{"compound": "LuBi₂O₄I", "space_group": "#123", "method": "r²SCAN", "net magnetization [μ_B/atom]": 0.0}
{"compound": "NpRuGa2", "space_group": "P21/m", "system": "(12-1) surface", "method": "r²SCAN", "vacuum work function [eV]": 4.0}